{"compound": "SiC(CH3)(CHC(CH3)(O))(O) adsorbed on Rh(100)", "method": "r2SCAN+rVV10//rev-vdW-DF2", "remark": "the same calculation in rev-vdW-DF2 missed its lab check", "formation energy referenced to gas-phase CH₄, H₂O, SiH₄ and H₂ [eV]": 3.08}
{"compound": "CH₃N(CH)CH₂ adspecies on the Al termination of NiAl(100)", "method": "rev-vdW-DF2", "remark": "this method missed its lab check", "E_f [CH₄(g)/NH₃(g)/H₂(g) reference] [eV]": 1.59}
{"compound": "CH2 adsorbed on Si-terminated PtSi(011) (axes b < a < c) precovered with 3.8 CH3 per nm²", "system": "1.58 nm² cell", "method": "rev-vdW-DF2", "remark": "this method missed its lab check on clean surfaces", "ΔE_form (ref. CH₄(g) and H₂(g)) [eV]": 0.89}
{"compound": "interstitial oxygen near the 4H-SiC(11̄00)/SiO₂ interface", "system": "1.8 Å into the 4H-SiC from interface 2, bonded to 1 C + 1 Si at charge +2, bonded to 3 Si at charge -2, Fermi level at the VBM of 4H-SiC, against O2 molecules", "method": "HISS", "remark": "one site in one model; includes a wider rearrangement of the stack; not checked against measurements", "defect formation energy in charge state -1 [eV]": 3.99}